DFT results

## AuSbO (P-1, triclinic)
r2SCAN+rVV10 results
magnetization M: 0.00 μB/atom

## olivine-type lithium cobalt phosphate, element: Li
DFT-HSE06 results
average lithium binding energy: 4.41 eV
average voltage for full Li extraction: 4.41 V
Li-induced volumetric strain with respect to the empty framework: 4.6 %
decomposition energy after full lithium extraction (negative if stable): 69 meV/atom
computed band gap after complete Li removal: 3.01 eV
cathode specific energy vs. Li metal: 735 Wh/kg